DFT results

We ran r²SCAN on Nb8Tl [I4/mmm] and found that its ρ_calc is 9.413 g/cm3, its average nearest-neighbor distance is 2.836 Å, its a-axis length is 9.914 Å, its lattice parameter c is 3.402 Å and its average Tl-site bond length (8 nearest neighbors) is 2.949 Å.
We ran LDA on MoRuGe [P-6m2] and found that its calculated energy band gap is 0.00 eV.
When C5H7Br2N5 [Pnma] (on the lattice of C5H7Cl2N5) is calculated with TASK, the calculated energy band gap is 3.20 eV.
We ran PBEsol on La3Pd4Cu4 [Immm] (remark: without LO-TO splitting) and found that its ω_max(Γ) is 210 cm⁻¹.
We ran MACE-MPA-0 (machine-learned potential) on Bi2FeScO6 [P4/mmm] and found that its G_Hill is 76.27 GPa, its VRH Young's modulus is 195.3 GPa, its elastic modulus C11 is 254.8 GPa, its elastic modulus C12 is 94.84 GPa, its elastic modulus C13 is 94.99 GPa and its elastic modulus C33 is 252.2 GPa.
We ran MVS on ZrV2Te4 [Cm] and found that its net spin moment is 0.00 μB/atom.
When Mg2ScZn [I4/mmm] is calculated with PET-OMat-S (machine-learned potential), the elastic modulus C44 is 46.27 GPa, the Hill-averaged Poisson ratio is 0.240, the isotropic aggregate VP is 5.296 km/s, the transverse sound velocity vt of the polycrystalline aggregate is 3.097 km/s and the Debye temperature derived from elastic moduli is 373.2 K.
We ran BEEF-vdW on TiNbS4 [C2/m] and found that its N(E) within ~0.4 eV of EF is 0.371 states/eV per atom.
We ran r2SCAN+SOC on CaSnS3 [Cmcm] and found that its formation energy from the elements is -1.23 eV/atom.
When MgAl2SnO6 [P-3m1] is calculated with LDA (remark: doubtful: it relaxed to a cell whose proportions differ from the given one's by over 8%), the atomic volume is 10.7 Å3/atom.
We ran PBEsol on Sr3Ru2Se7 [I4/mmm] and found that its atomic volume is 23.6 Å3/atom.
We ran PBEsol on Mg2Cd2ZnS5 [R3m] and found that its atomic volume is 18.0 Å3/atom.
We ran vdW-DF2 on CoAu2CuIn2 [P3m1] and found that its net spin moment is 0.10 μB/atom.
We ran PBEsol on Eu2Rh2Al8SiGe3 [I4mm] (at 8 GPa) and found that its a-axis length is 5.757 Å, its lattice parameter c is 16.21 Å, its ρ_calc is 6.006 g/cm3, its average nearest-neighbor distance is 2.503 Å, its shortest Si nearest-neighbour distance is 2.317 Å and its longest center-to-vertex distance in the Si coordination polyhedron is 2.516 Å.
We ran PET-OMat-S (machine-learned potential) on Mn3Ni5 [Cmmm] (-1% uniaxial strain along [010]) and found that its atomic volume is 11.7 Å3/atom.
We ran HSE06+D3(BJ) on C2H6Zn [P21/c] and found that its calculated energy band gap is 5.51 eV.
We ran PET-MAD-S 1.6 (machine-learned potential) on GaSc2N3 [Cmcm] (Cmcm order with 22% unlike pairs) and found that its atomic volume is 12.5 Å3/atom.
When V6GeSn [Pm-3] (at 6 GPa) is calculated with PBEsol+DMFT, the largest local d moment surviving at long times in the paramagnet is 0.341 Bohr magnetons, the maximum instantaneous local moment of a d shell is 1.907 Bohr magnetons and the quasiparticle mass enhancement is 1.340.
In the lab, unstrained ZnSe (cubic, F-43m) shows a band gap of 2.6 eV. When zinc monoselenide [R3m] (+1.5% biaxial strain in the (0001) plane) is calculated with HSE06, the calculated minimum direct energy gap is 2.223 eV.
We ran PBEsol on Sr2Au4AgSn3 [P-4m2] and found that its atomic volume is 24.0 Å3/atom.
When CdMg5S5Se [P3m1] is calculated with PET-OMAD-S (machine-learned potential), the formation energy from the elements is -1.25 eV/atom.
We ran GFN1-xTB (tight binding) on B2PAs [P3m1] (+1.2% biaxial strain in the (0001) plane) and found that its strain energy is 4.580 meV per atom and its average in-plane stress (tensile positive) is 4.754 GPa.
When InSnCrCl6 [P3] (+3% shear strain between [1-100] and [11-20]) is calculated with rVV10, the maximum atom-resolved spin moment is 2.704 Bohr magnetons, the strain energy is 0.877 meV per atom and the shearing stress is 0.375 GPa.
When Bi2WO6 [C2/m] (-3% biaxial strain in the (100) plane, other dimensions held) is calculated with r²SCAN, the calculated energy band gap is 2.21 eV.